DFT results

We ran DFT (r2SCAN) on Hf2MoN3 (space group P-3m1) and found that its DOS within ~0.2 eV of E_F is 0.442 states/eV per atom. When L12 AuCu3 (space group Pm-3m) ((001) in-plane biaxial strain of +1.6%, no out-of-plane cell relaxation) is calculated with DFT (PBE), the DOS within ~0.2 eV of E_F is 0.303 states/eV per atom, the energy relative to the unstrained structure is 5.820 meV/atom and the mean in-plane stress (negative in compression) is 4.226 GPa. We ran AM05 on Nb2W3 (space group Fmmm) ((001) biaxial strain, ε = -1.5%) and found that its DOS within ~0.2 eV of E_F is 0.493 states/eV per atom, its energy relative to the unstrained structure is 9.863 meV/atom and its mean in-plane stress (negative in compression) is -6.795 GPa. We ran RPBE on β-titanium and found that its DOS within ~0.2 eV of E_F is 2.417 states/eV per atom and its average v_F is 2.806 10⁵ m/s. When TlGaSSe (space group P4/mmm) is calculated with DFT (PBEsol), the DOS within ~0.2 eV of E_F is 0.434 states/eV per atom and the average v_F is 8.557 10⁵ m/s. When Si4CSn3 (space group Pm) (+3% strain applied along the [010] axis) is calculated with DFT (PBEsol), the DOS within ~0.2 eV of E_F is 0.239 states/eV per atom, the energy relative to the unstrained structure is 3.019 meV/atom and the uniaxial normal stress (compression negative) is 0.772 GPa. We ran DFT (PBEsol) on CsCl-type lithium auride (space group Pm-3m) (shear strain of +3% between the [001] and [110] directions) and found that its DOS within ~0.2 eV of E_F is 0.250 states/eV per atom, its energy relative to the unstrained structure is 2.197 meV/atom and its stress in shear is 1.545 GPa. We ran DFT (PBE) on CuCoNiAl3 (space group P3m1) and found that its DOS within ~0.2 eV of E_F is 0.420 states/eV per atom.